Calculated properties

When rock salt BaO in No. 225 (temperature: 300, carriers: holes, doping: 19) is calculated with r2SCAN's bands with HSE06's correction to the gap (with spin-orbit coupling), the calculated band gap with spin-orbit coupling is 3.28 eV. As measured, it has a band gap of 4.2 eV (single crystal).
When tetragonal magnesium cadmium zinc telluride (MgCdZn2Te4) in No. 82 (temperature: 300, bands: hse06, carriers: electrons, doping: 19) is calculated with derived from HSE06 and from r2SCAN's bands fitted to HSE06's (with spin-orbit coupling), the calculated band gap with spin-orbit coupling is 2.04 eV.
We ran r2SCAN's bands with HSE06's correction to the gap (with spin-orbit coupling) on tetragonal SnMg2GeP4 in No. 82 (temperature: 900, carriers: electrons, doping: 19) and found that its calculated band gap with spin-orbit coupling is 2.26 eV.
When alpha-CsSb in No. 19 (temperature: 600, carriers: holes, doping: 19) is calculated with r2SCAN's bands with HSE06's correction to the gap (with spin-orbit coupling), the calculated band gap with spin-orbit coupling is 1.07 eV. Experiment gives CsSb (P212121) a band gap of 0.8 eV.